Calculated properties

compound; symmetry; case; theory; result
SrAg4Au; P-6m2; -; G0W0 from r2SCAN; "τe at 2 eV (G₀W₀) 5.9 fs; inelastic mean free path of electrons at 2 eV from one-shot GW 4.2 nm; inelastic mean free path of electrons at 5 eV from one-shot GW 1.1 nm; G0W0 hole lifetime at 2 eV 8.4 fs; inelastic scattering length of holes at 2 eV in the G0W0 approximation 6.7 nm"
ZrNb7; R-3m; (01-12) surface; r²SCAN; vacuum work function 4.41 eV